Calculated properties

With r2SCAN+rVV10, we obtain for a surface Ti atom (bonded to 5 N, and to N of the adsorbate; 0.1 Å below the adsorbate-free surface's top heavy atom) beside intact adsorbed NMe3 on bare TiN(100) surface (0.86 nm⁻² coverage) a d_min(Ti–N) of 2.08 Å, a maximum bond distance r_max(Ti–N) of 2.13 Å and a surface–adsorbate Ti–N bond length of 2.45 Å.